{"formula": "AgLi3", "sg": "Fm-3m", "case": "neutral Ag_{Li} (next to 8 Li), supercell of 32 atoms", "xc": "WC", "electronic density of states near the Fermi level (within about 0.4 eV) [states/eV per atom]": 0.366}
{"formula": "Ti2CN", "sg": "R-3m", "xc": "LAK", "electronic density of states near the Fermi level (within about 0.4 eV) [states/eV per atom]": 0.289}
{"formula": "Ti2S3Se", "sg": "P3m1", "xc": "LDA", "remark": "doubtful: the average over energy may be far from the value at the Fermi level itself, and can even change the other way", "electronic density of states near the Fermi level (within about 0.4 eV) [states/eV per atom]": 0.457}
{"formula": "MoTaO4", "sg": "P-6m2", "case": "Ga_{Mo}, 1 in every 4 substituted", "xc": "PBE", "remark": "doubtful", "electronic density of states near the Fermi level (within about 0.4 eV) [states/eV per atom]": 0.483}
{"formula": "BaRu2P2", "sg": "I4/mmm", "case": "neutral Ru vacancy, 25-atom cell", "xc": "r2SCAN", "electronic density of states near the Fermi level (within about 0.4 eV) [states/eV per atom]": 0.394}
{"formula": "VTa2N3", "sg": "P3", "xc": "LDA", "electronic density of states near the Fermi level (within about 0.4 eV) [states/eV per atom]": 0.198}
{"formula": "cobalt triphosphide", "sg": "Im-3", "case": "Te_{P}, 8.33% Te doping", "xc": "LDA", "remark": "doubtful", "electronic density of states near the Fermi level (within about 0.4 eV) [states/eV per atom]": 0.261}
{"formula": "Cu3InO2", "sg": "R-3m", "case": "Zn_{Cu}, 1 in every 12 substituted", "xc": "PBE", "electronic density of states near the Fermi level (within about 0.4 eV) [states/eV per atom]": 0.174}
{"formula": "MoWTaN3", "sg": "P3m1", "case": "vanadium replacing W, 1 in every 4 substituted", "xc": "PBE", "electronic density of states near the Fermi level (within about 0.4 eV) [states/eV per atom]": 0.452}
{"formula": "ZrTi2C3", "sg": "P-3m1", "case": "P substituting for C (next to 3 Ti and 3 Zr), 1 in 12", "xc": "SCAN", "electronic density of states near the Fermi level (within about 0.4 eV) [states/eV per atom]": 0.178}
{"formula": "zirconium mononitride", "sg": "P63/mmc", "xc": "r2SCAN", "electronic density of states near the Fermi level (within about 0.4 eV) [states/eV per atom]": 0.258}
{"formula": "Hf3Zr2N5", "sg": "R-3m", "xc": "r²SCAN+rVV10", "electronic density of states near the Fermi level (within about 0.4 eV) [states/eV per atom]": 0.287}